Within r2SCAN+rVV10, RuO4 adsorbed on a full inhibitor layer of bis(dimethylamino)dimethylsilane (bound by SiMe2(NMe2)2 + H* → SiC4H12N* + C2H7N; 0.7 per nm²) on methyl-terminated amorphous SiO2 with residual OH (2.8 Si-CH3 and 1.4 OH per nm²), a model of SiOCH (A = 1.45 nm² per cell) (remark: one patch of a glass that a learned potential made; the slab may have a lower form) is found to have a minimum O(molecule)–Si(surface) distance of 3.11 Å, a z(Ru, precursor) − z(top heavy atom, undisturbed layer) of -2.0 Å and a total Bader charge of the adsorbed molecule of -0.19 e. Within ωB97M(2)//PBE0-D3(BJ), the gas-phase reaction Cu(nacnac) → Cu + nacnac (nacnac: N,N'-dimethyl-2,4-pentanediiminato) (remark: not checked against measurements) is found to have a bond dissociation enthalpy at 298 K of 381.3 kJ/mol. Within HSE06 on r2SCAN geometries, a Zn atom (neighbours O at 1.88, 1.92, 2.02 and 2.08 Å; H at 1.74 Å; nearest metal Zn at 2.71 Å; 1.74 Å from the defect) at interstitial H (charge 0; as H on metal; nearest metals Zn at 1.7 Å, Zn at 2.0 Å, In at 3.1 Å, Ga at 3.1 Å and Zn at 3.3 Å) in amorphous phase of In-Ga-Zn-O with 2:1:2 cation stoichiometry (remark: a learned potential made the glass; the structure isn't a minimum in HSE06; the isotropic part lacks core polarization; this form is never the stable one in HSE06) is found to have a ⁶⁷Zn Fermi contact coupling constant of -56.8 MHz, a zinc-67 principal hyperfine parameter A of smallest magnitude of -44.9 MHz, a principal ⁶⁷Zn hyperfine coupling constant of intermediate magnitude of -50.5 MHz and a ⁶⁷Zn hyperfine tensor eigenvalue of greatest magnitude of -75.0 MHz. Within a mean-field microkinetic model on optB88-vdW//rev-vdW-DF2 (worse than guessing on published processes), the WSi2 film grown by thermal ALD from sequential WO2Cl2 and SiH4 exposures, in that order, on Si-terminated tetragonal-phase WSi2(112) (doses: 10 Pa for 2 s then 100 Pa for 10 s, with 5 s purges) (remark: this model missed its lab check; some by-products' volatility is assumed; saturation is unsure, as dense layers rebuild the surface; no growth of WSi2, with solid SiO2 favoured; that may be false, as this functional puts deposition too far uphill; not yet steady) is found to have a net growth per cycle (GPC) of Si at 100 °C of -0.015 atoms/nm², a net growth per cycle (GPC) of W at 100 °C of 0.031 atoms/nm², a net growth per cycle (GPC) of Si at 200 °C of 0.16 atoms/nm² and a net growth per cycle (GPC) of W at 200 °C of 0.00 atoms/nm².